Calculated properties

silicon, complex of N on a lattice site and B on a lattice site, defect charge of 0 | r²SCAN (remark: such values missed their lab check; one k-point can split like atoms by about 0.3 eV; the frozen core may make Si's shifts 10 to 20% too large) | initial-state Si 2p binding-energy shift from the perfect crystal (mean over 3 atoms 2.7 Å from the defect's centre) 0.87 eV | initial-state Si 2p binding-energy shift from the perfect crystal (mean over 3 atoms 2.8 Å from the defect's centre) -0.05 eV | initial-state Si 2p binding-energy shift from the perfect crystal (mean over 5 atoms 3.9 Å from the defect's centre) 0.11 eV | initial-state Si 2p binding-energy shift from the perfect crystal (mean over 3 atoms 4.9 Å from the defect's centre, the lower in value of 2 sorts there) -0.10 eV | initial-state Si 2p binding-energy shift from the perfect crystal (mean over 3 atoms 4.9 Å from the defect's centre, the higher in value of 2 sorts there) 0.01 eV